Calculated properties

At the GGA-PBE level, La<sub>Ca</sub> (next to 2 Ca and 10 Sr) in Sr<sub>5</sub>Ca<sub>3</sub> (space group I4/mmm, tetragonal) (1 of 12 replaced) (remark: doubtful) shows a lattice constant c of 11.51 Å.
According to GGA-PBE, a (111) surface slab of Fe<sub>3</sub>Ga (thickness of about 8 Å, with substitution of the outermost Fe by Pt) has a net magnetic moment of 1.03 μB per atom.